TaNi3 (space group P63/mmc) / r2SCAN / net spin moment: 0.00 μB/atom
Hf2 Ni2 Os3 Ti3 (space group Immm, orthorhombic) / r2SCAN / net spin moment: 0.00 μB/atom
F3 Fe1 N1 (space group R$\bar{3}$m, rhombohedral) / r²SCAN+U / net spin moment: 0.00 μB/atom
Cu3 Hf1 Mg4 O12 (space group Im$\bar{3}$, cubic) / PBEsol / net spin moment: 0.15 μB/atom
Ca1 Nb3 O6 (space group Immm, orthorhombic) / PBEsol / net spin moment: 0.00 μB/atom
Al1 Au1 Nb1 (space group Cmcm, orthorhombic) / r2SCAN / net spin moment: 0.00 μB/atom
K3Cu3Mn2O10 (space group Cm) / r²SCAN+U / net spin moment: 0.00 μB/atom
Na1 O6 Ru1 Sr1 Ti1 (space group P$\bar{1}$, triclinic) / r²SCAN+U / net spin moment: 0.00 μB/atom